Computed values

crystal  system  functional  remark  result
amorphous 2:1:2 indium-gallium-zinc oxide  O atom (bonded to 2 In and 1 Zn; 3.19 Å from the defect) at interstitial H (charge -1; as a hydroxyl; nearest metals Zn at 2.6 Å, In at 2.7 Å, In at 2.7 Å, In at 2.8 Å and Zn at 3.0 Å)  r²SCAN  such values missed their lab check; a learned potential made the glass; metals trap two of the electrons, and in HSE06 such forms are almost never as stable as charge +1; includes a lasting rearrangement of the glass; the sign means little, as η is near 1  ¹⁷O quadrupole coupling constant (C_Q) -5.25 MHz; asymmetry parameter η of the electric field gradient tensor 0.97
a-InZnO (In:Zn = 1:5)  O atom (bonded to 1 In and 3 Zn; 2.51 Å from the defect) at an O vacancy holding two H (charge +2; as one H on metal and a hydroxyl; the missing O was bonded to 1 In and 3 Zn; nearest metals Zn at 1.9 Å, Zn at 2.2 Å, In at 2.3 Å, Zn at 2.8 Å and Zn at 3.1 Å)  LAK on r2SCAN geometries  such values missed their lab check; a learned potential made the glass; the sign means little, as η is near 1  ¹⁷O quadrupole coupling constant (C_Q) 2.48 MHz
a-InGaO (In:Ga = 2:1)  O atom (bonded to 1 In and 2 Ga at 1.83 to 2.17 Å), pristine, quenched model 1  LAK on r2SCAN geometries  such values missed their lab check; a learned potential made the glass  ¹⁷O quadrupole coupling constant (C_Q) 5.54 MHz
amorphous 1:3:6 indium-gallium-zinc oxide  O atom (bonded to 1 In, 1 Ga and 1 Zn; 2.84 Å from the defect) at an O vacancy holding one H (charge -1; as H on metal; the missing O was bonded to 1 Ga and 2 Zn; nearest metals Ga at 1.5 Å, Zn at 1.7 Å, Zn at 1.8 Å, Zn at 2.7 Å and Ga at 3.3 Å)  r²SCAN  such values missed their lab check; a learned potential made the glass; metals trap two of the electrons, and in HSE06 such forms are almost never as stable as charge +1  ¹⁷O quadrupole coupling constant (C_Q) 4.66 MHz; asymmetry parameter η of the electric field gradient tensor 0.60
a-InGaZnO$_{4}$ (low density, 4.75 g/cc)  O atom (bonded to 2 Ga and 1 Zn; 2.64 Å from the defect) at interstitial H (charge -1; as H on metal; nearest metals Zn at 1.7 Å, In at 2.2 Å, In at 2.2 Å, Ga at 2.9 Å and In at 3.3 Å)  LAK on r2SCAN geometries  such values missed their lab check; a learned potential made the glass; usually not the lowest form at this charge; includes a lasting rearrangement of the glass  ¹⁷O quadrupole coupling constant (C_Q) 4.69 MHz
amorphous 2:3:1 indium-gallium-zinc oxide  O atom (bonded to 1 In and 3 Ga; to 3 Ga without the defect; 2.46 Å from the defect) at interstitial H (charge -1; as H on metal; nearest metals Ga at 1.8 Å, In at 2.0 Å, Ga at 2.8 Å, Ga at 3.0 Å and Ga at 3.2 Å)  r²SCAN  such values missed their lab check; a learned potential made the glass; usually not the lowest form at this charge  ¹⁷O quadrupole coupling constant (C_Q) 3.41 MHz; asymmetry parameter η of the electric field gradient tensor 0.41
a-InGaO (In:Ga = 1:2)  O atom (bonded to 1 In and 2 Ga; 3.66 Å from the defect) at an O vacancy holding one H (charge +1; as H on metal; the missing O was bonded to 1 In and 3 Ga; nearest metals Ga at 2.1 Å, Ga at 2.1 Å, In at 2.2 Å, Ga at 2.4 Å and Ga at 3.2 Å)  LAK on r2SCAN geometries  such values missed their lab check; a learned potential made the glass  ¹⁷O quadrupole coupling constant (C_Q) 4.10 MHz
amorphous In-Zn oxide (In:Zn = 1:1)  O atom (bonded to 3 In and 1 Zn at 2.13 to 2.24 Å), defect-free, quenched sample 3  HSE06 on r2SCAN geometries  such values missed their lab check; a learned potential made the glass  ¹⁷O quadrupole coupling constant (C_Q) -2.01 MHz
amorphous 2:2:1 indium-gallium-zinc oxide  O atom (bonded to 1 In, 1 Ga and 1 Zn; 3.23 Å from the defect) at interstitial H (charge +1; as a hydroxyl; nearest metals Ga at 2.3 Å, Ga at 2.5 Å, Ga at 2.6 Å, In at 2.7 Å and In at 3.5 Å)  HSE06 on r2SCAN geometries  such values missed their lab check; a learned potential made the glass; includes a lasting rearrangement of the glass  ¹⁷O quadrupole coupling constant (C_Q) 6.51 MHz
amorphous 1:1:2 indium-gallium-zinc oxide  O atom (bonded to 1 Ga and 3 Zn; 3.35 Å from the defect) at an O vacancy holding one H (charge +1; as H on metal; the missing O was bonded to 1 In and 2 Zn; nearest metals Zn at 1.8 Å, In at 2.0 Å, Zn at 2.8 Å, Zn at 2.9 Å and Zn at 3.0 Å)  r²SCAN  such values missed their lab check; a learned potential made the glass  ¹⁷O quadrupole coupling constant (C_Q) 3.03 MHz; asymmetry parameter η of the electric field gradient tensor 0.41
amorphous 1:3:2 indium-gallium-zinc oxide  O atom (bonded to 1 In, 1 Ga and 2 Zn at 1.84 to 2.19 Å), pristine, quenched model 2  r2SCAN with semicore states  such values missed their lab check; a learned potential made the glass  ¹⁷O quadrupole coupling constant (C_Q) -2.81 MHz
amorphous 5:1:3 indium-gallium-zinc oxide  O atom (bonded to 4 In at 2.12 to 2.29 Å), pristine, quenched model 4  LAK on r2SCAN geometries  such values missed their lab check; a learned potential made the glass  ¹⁷O quadrupole coupling constant (C_Q) 3.72 MHz
amorphous In-Ga-Zn oxide (In:Ga:Zn = 2:1:1)  O atom (bonded to 2 In and 1 Ga; 3.50 Å from the defect) at an O vacancy (charge 0; the missing O was bonded to 3 In and 1 Zn; nearest metals Zn at 1.7 Å, In at 1.8 Å, In at 2.2 Å, In at 2.6 Å and Zn at 3.5 Å)  HSE06 on r2SCAN geometries  such values missed their lab check; a learned potential made the glass  ¹⁷O quadrupole coupling constant (C_Q) 4.88 MHz
amorphous 4:2:3 indium-gallium-zinc oxide  O atom (bonded to 1 In, 2 Ga and 1 Zn; 2.37 Å from the defect) at interstitial H (charge -1; as a hydroxyl; nearest metals Ga at 2.4 Å, Zn at 2.5 Å, Ga at 2.8 Å, Ga at 2.9 Å and In at 3.0 Å)  HSE06 on r2SCAN geometries  such values missed their lab check; a learned potential made the glass; it may ionize in a larger cell; metals trap two of the electrons, and in HSE06 such forms are almost never as stable as charge +1; includes a lasting rearrangement of the glass  ¹⁷O quadrupole coupling constant (C_Q) -3.53 MHz
amorphous In$_{2}$O$_{3}$ (a-In$_{2}$O$_{3}$)  O atom (bonded to 4 In at 2.12 to 2.28 Å), pristine, quenched model 4  HSE06 on r2SCAN geometries  such values missed their lab check; a learned potential made the glass  ¹⁷O quadrupole coupling constant (C_Q) -3.31 MHz
amorphous 3:1:2 indium-gallium-zinc oxide  O atom (bonded to 2 In and 1 Zn at 1.97 to 2.11 Å), pristine, quenched model 7  r²SCAN  such values missed their lab check; a learned potential made the glass  ¹⁷O quadrupole coupling constant (C_Q) 4.42 MHz; asymmetry parameter η of the electric field gradient tensor 0.57